* the aqueous oxidation of the Ge-Ge bond of GeH2(OH)-GeH3 (a cluster model of germanium) by H2O2 with HCl, 3 further explicit waters, etchant at 1 mol/L, its parts already together, multistep oxidation: ωB97M-V/C-PCM//B3LYP-D4 (remark: this method missed its lab check) Gibbs free energy of the reactant complex relative to the separated reactants at 25 °C 11.4 kJ/mol, G_rel of the 1st intermediate (adduct, T = 25 °C, referenced to separated reactants) 9.6 kJ/mol, Gibbs free energy of the second transition state (H transfer) relative to the separated reactants at 25 °C 16.9 kJ/mol, G(INT2, adduct) − G(separated reactants) at 25 °C 19.8 kJ/mol, Gibbs free energy of the product complex relative to the separated reactants at 25 °C -372.5 kJ/mol